DFT results

Crystal  Space group  System  Method  Remark  Result
transition state of the gas-phase oxidative addition RhCp + NH3 → RhH(NH2)Cp  -  singlet reaction channel  ωB97X-D3(BJ)  -  N-H distance (breaking bond) 1.38 Å; N-H Mayer bond order (breaking bond) 0.46; Rh-N distance (forming bond) 2.03 Å; Rh-N Mayer bond order (forming bond) 0.54; Rh-H distance (forming bond) 1.61 Å; Rh-H Mayer bond order (forming bond) 0.54
amorphous SiO2 film surface with an areal OH density of 4.1/nm²  -  reaction O-H* + HfI4 → O-HfI3* + HI at a full inhibitor layer of acetic acid (bound by AcOH + OH* → C2H3O2* + H2O; 3.4 per nm²), supercell area of 1.45 nm²  rev-vdW-DF2//r2SCAN+rVV10  not checked against measurements; a higher saddle may lie on the way; an unconfirmed saddle; one patch of a glass that a learned potential made; the slab has a lower form  transition-state energy (relative to the separated reactants) -0.41 eV; activation barrier (from the adsorbed state) 0.81 eV; shift of the transition-state energy by the inhibitor (inhibited less uninhibited surface, each at its best site) 0.17 eV
a free-standing (110) film of 6 cation layers cut from tetragonal (P42/nmc) HfO2  -  indexed on a 3.6 × 3.6 × 5.2 Å cell, with 1 H2O taken up on each face per 26 Å² cell  r2SCAN+rVV10  not checked against measurements; it may have no barrier to the lower form; only metastable  surface stress along the cell's 5.04 Å edge (positive if tensile) 0.23 N/m; surface stress perpendicular to the cell's 5.04 Å edge (positive if tensile) 2.26 N/m; magnitude of the shear surface stress along the cell's 5.04 Å edge 0.53 N/m
adsorbed CCH2OH on Ir(111)  -  -  r2SCAN+rVV10//rev-vdW-DF2  the same calculation in rev-vdW-DF2 missed its lab check  formation energy (against CH4(g), H2O(g) and H2(g)) 1.72 eV
pristine Cu(100)  -  ordered monolayer of the thiol C12H10S (R-SH → RS* + ½ H2, R = biphenyl-4-yl), grafting density 3.94 molecules/nm², 2 per simulation cell  r2SCAN+rVV10 on rev-vdW-DF2 geometries  not checked against measurements; without the metal adatoms that real thiolates bind  reaction energy per molecule (from the uncoated surface and the gas, negative if favourable) -2.47 eV
Ga in place of one Ru atom 0.2 Å below the Ru/Si-terminated CsCl-type RuSi(110) surface  -  -  BEEF-vdW on rescaled rev-vdW-DF2 geometries  the same calculation in rev-vdW-DF2 missed its lab check on pure metals  substitution energy (Ga taken from gaseous GaH3 minus 3/2 H2, Ru returned to solid Ru) -0.13 eV; segregation energy (from the like site 4.2 Å deep, negative if this site is favored) -2.07 eV
HfZrO4  Cmmm  interstitial Cr  r2SCAN with HSE06 band edges  a lower state may be missing; a further charge may be stable; the carriers may be the host's own; a charge may not be stable  highest stable charge 5 e
water-induced Ge–H scission in GeH3-H under aqueous conditions  -  model with 3 extra explicit waters, reacting directly in pure water without forming an adduct  ωB97M-V/C-PCM//B3LYP-D4  this method missed its lab check; ωB97M-V's barriers for Ge and SiGe are far above those from measured etch rates  Gibbs energy barrier at 25 °C (largest rise from the reactants or any minimum reached first) 197.1 kJ/mol; log10 of the Eyring rate per bond in s⁻¹ (25 °C, in pure water) -21.7
diamond cubic Si  No. 227  Y at an interstitial site (Y_i), charge +2, spin 1/2, about C3v symmetry, nucleus: Si with 4 Si at 2.34 to 2.36 Å, 4.58 Å from the atom with the most spin, mean of 3 alike  r2SCAN on HSE06 geometries  -  net spin on the atom (in its Voronoi cell) 0.006 electrons
amorphous mixed oxide of indium, gallium and zinc in the atomic proportions 2:1:1  -  O atom (bonded to 2 In and 2 Zn; 3.03 Å from the defect) at an O vacancy (charge 0; the missing O was bonded to 2 In and 1 Ga; nearest metals Ga at 1.6 Å, In at 1.9 Å, In at 2.6 Å, Zn at 2.7 Å and Zn at 2.9 Å)  DFT-r2SCAN  not checked against measurements; a learned potential made the glass; with the core hole its sign may differ  initial-state O 1s binding-energy shift (relative to its element's mean in the defect-free film) 0.17 eV; initial-state O 1s binding-energy shift (relative to the same atom without the defect) -0.05 eV
splitting of an adsorbed NCCN molecule into 2 CN adspecies on Rh(111)  -  -  rev-vdW-DF2  this method missed its lab check  activation barrier from the adsorbed reactant 0.71 eV
pair of neutral V and As atoms in vacuum  -  different orbitals for different spins, lowest state found  scalar-relativistic LDA  unlike r2SCAN's  net number of unpaired spins (1 Å apart) 0.00; net number of unpaired spins (1.1 Å apart) 2; net number of unpaired spins (1.5 Å apart) 2
hydroxylated α-Al2O3(0001), with 15.3 bridging OH per nm²  -  Ge atom (bonded to 2 H, and to O of the surface) of intact adsorbed GeH2, coverage 0.73 per nm²  HSE06 ΔSCF on r2SCAN+rVV10 geometries  not checked against measurements; a 3p hole stands in for the 3d one  core-level Ge 3d5/2 binding-energy shift (relative to Ge bonded to 2 H in gaseous GeH2) -3.47 eV
otherwise H-covered 4H-SiC(0001)  -  reaction PH2* → PH* + H* (decomposition of an adsorbed fragment; the group's H moves to a surface Si atom that is two bonds from its site) at two neighbouring top atoms (Si-PH2 and bare Si), 0.98 nm² cell  r2SCAN+rVV10  not checked against measurements  reaction energy -0.32 eV
(0001) plane of graphite  -  one impact of a neutral 56 eV Ar atom, incidence: normal, impact parameters: 0.70 Å and 0.72 Å (two first-layer C atoms), slab temperature: 0 K, depth origin: topmost host atom, positive downward  r2SCAN molecular dynamics  the total energy wasn't well conserved; one trajectory, not a mean  kinetic energy of the projectile (at 0.8 fs) 56.02 eV; kinetic energy of the projectile (at 4.7 fs) 55.67 eV; kinetic energy of the projectile (at 8.7 fs) 52.86 eV; kinetic energy of the projectile (at 13 fs) 41.25 eV; kinetic energy of the projectile (at 17 fs) 23.40 eV; kinetic energy of the projectile (at 18.2 fs) 18.64 eV
gas-phase dissociative electron attachment e⁻ + SiH3(iBu) → SiH3 + iBu⁻  -  -  r2SCAN-D4//ωB97X-D3(BJ)  not checked against measurements  thermochemical threshold energy at 0 K 3.36 eV
hcp Ru(0001) with a F coverage of 7.9 atoms/nm², randomly deposited and annealed  -  averaged over 2 configurations, surface cell area 101 Å²  PBEsol + Boltzmann transport  the same calculation in r2SCAN missed its lab check  diffuseness 1 - p of electron scattering (share of drift momentum lost, 0 if specular) 0.495; added resistivity times thickness per surface of a thick film 3.56 μΩ cm nm
gaseous TaCl5(NMe3)  -  name: pentachloro(trimethylamine)tantalum  r2SCAN-D4//ωB97X-D3(BJ)  not checked against measurements  vertical ionization energy 9.78 eV; adiabatic ionization energy (the cation is in loosely held pieces) 8.07 eV; vertical electron affinity 1.77 eV; adiabatic electron affinity 2.07 eV; anion vertical detachment energy 2.28 eV
CaSi  Cmcm  interstitial N  RPBE  not checked against measurements  formation energy relative to that of N's most stable site (extreme Ca-rich limit, where a native defect costs no energy) 0.00 eV; formation energy relative to that of N's most stable site (extreme Si-rich limit, where a native defect costs no energy) 0.00 eV; formation energy relative to that of N's most stable site (chemical potentials midway between their two extremes) 0.00 eV
c-In2O3  -  H-C pair (H_i–C_O), charge +1, C1 symmetry, local vibrational mode: the 3rd highest of 6, a bend or wag of H across its bond to C  PBEsol at r2SCAN's lattice  -  harmonic wavenumber 902 cm-1
H-terminated GaN(0001)  -  reaction GeH4(g) + H* → GeH3* + H2(g) (exchange with a surface group; the molecule's H atom bonds to the surface group's H atom, and the rest of the molecule stays on the surface) at a surface Ga atom, H adatoms at 0.75 per surface atom, 1.05 nm² cell  rev-vdW-DF2//r2SCAN+rVV10  not checked against measurements  activation barrier (from the adsorbed state) 1.35 eV; transition-state energy (relative to the separated reactants) 0.77 eV; reverse barrier (from the adsorbed products) 1.40 eV
Si-N bond breaking in silicon nitride (modeled by the cluster Si(NH2)3-NHSiH3) by an aqueous etchant of HF plus H3PO4  -  3 additional explicit water molecules, 1 M preassociated etchant, associative pathway  LC-ωPBE-D3(BJ)/SMD//B3LYP-D4  this method missed its lab check  Gibbs energy of the fifth transition state relative to the separated reactants (H transfer, 25 °C) -124.0 kJ/mol; Gibbs energy of the fifth intermediate relative to the separated reactants (adduct, 25 °C) -133.8 kJ/mol; Gibbs energy of the sixth transition state relative to the separated reactants (Si-N breaks, 25 °C) -85.0 kJ/mol; Gibbs energy of the product complex relative to the separated reactants (25 °C) -131.2 kJ/mol
Hf0.5Zr0.5O2 with the monoclinic P21/c structure, Sr acceptors on 3.12% of the cation sublattice, O-site vacancies (1.56%) providing charge compensation  -  unstressed, disorder represented by a single Zr16Hf15SrO63 quasirandom cell  r2SCAN+rVV10  -  mean Bader charge of Sr 1.59 e; mean Bader charge of Hf 2.72 e; mean Bader charge of Zr 2.68 e; mean Bader charge of O -1.35 e
interstitial H near the interface of Si4O5N2 on Si(001)  -  8.2 Å into the Si from interface 2, bonded to 2 Si at charge +1, bonded to 1 Si at charge -1  DFT-HSE06  one site in one model; this method missed its lab check  isotropic Si-29 hyperfine coupling of the atom with the most spin (charge state 0) -124.0 MHz
CH3N on Al/Co-terminated CoAl(110)  -  -  rev-vdW-DF2  -  net Bader charge on the adsorbate -1.00 e; work function change on adsorption (one adsorbate per 0.91 nm²) -0.32 eV; highest harmonic wavenumber of the adsorbate 2957 cm-1
amorphous gallium zinc oxide with an atomic Ga:Zn ratio of 1:1  -  Ga atom (bonded to 4 O; 3.88 Å from the defect) at an O vacancy (charge +2; the missing O was bonded to 2 Ga and 1 Zn; nearest metals Zn at 2.7 Å, Ga at 2.7 Å, Ga at 3.1 Å, Zn at 3.7 Å and Ga at 3.8 Å)  DFT-r2SCAN  not checked against measurements; a learned potential made the glass; without the cell's charged background, about 0.2 eV higher per unit of positive charge; with the core hole its sign may differ  initial-state Ga 1s binding-energy shift (relative to its element's mean in the defect-free film) -0.22 eV; initial-state Ga 1s binding-energy shift (relative to the same atom without the defect) 0.17 eV
gas-phase reaction SiI3OC(CH3)(CHC(CH3)(O)) → CH3CCC(CH3)O + SiI3OH  -  -  optB88-vdW//PBE0-D3(BJ)  the same calculation in ωB97M-V missed its lab check on main-group barriers  activation enthalpy at 298 K (one step) 280.9 kJ/mol
gas-phase reaction Ta(N(CH3)2)5 → Ta(N(CH3)2)4 + N(CH3)2  -  -  RPBE//PBE0-D3(BJ)  not checked against measurements  reaction enthalpy at 298 K 186.2 kJ/mol
the gas-phase dissociation AuF2⁺ → AuF⁺ + F  -  -  ωB97M-V//ωB97X-D3(BJ)  not checked against measurements  dissociation energy at 0 K 1.70 eV
elementary step Al(CH3)ClF* → Al(CH3)F* + Cl* on the Al-terminated (110) surface of γ-TiAl  -  -  RPBE//rev-vdW-DF2  -  activation barrier from the adsorbed reactant 0.26 eV; energy of the transition state relative to the gas-phase reactant -0.86 eV
short-circuited Re(0001)/wurtzite AlN(0001)/Re(0001) capacitor  -  8 cation planes thick, hcp Re strained to fit the film, abrupt single-domain model, at the interface that the polarization points away from  r2SCAN+rVV10  not checked against measurements  distance from the film's outermost cations to the electrode's first plane 2.67 Å; buckling of the electrode's first plane 0.36 Å; Bader charge of the nearer half of the electrode 3.50 e/nm²; mean Bader charge of the film's outermost N -2.12 e; greatest height of the film's N beyond its outermost cations 0.65 Å
dimerized (100) surface of Si0.5Ge0.5 with (2×1) periodicity and one hydrogen atom adsorbed on each dimer atom  -  C atom (in C9H24HfN3; bonded to 3 H and N; one of 3 alike) of the adsorbed product of the step Si-H* + Hf(NEtMe)4 → Si-Hf(NEtMe)3* + HNEtMe, coverage = 0.82/nm2  r2SCAN on r2SCAN+rVV10 geometries  one random arrangement of the alloy; the product may have lower forms  Bader charge of C (ground state) 0.39 e; Bader charge of C (with the core hole, counting its charge) -0.76 e; adsorbate's gain of Bader electrons with the core hole (which overstates the charge transfer) 0.14; range of the initial-state C 1s shifts over the like atoms (highest less lowest) 0.23 eV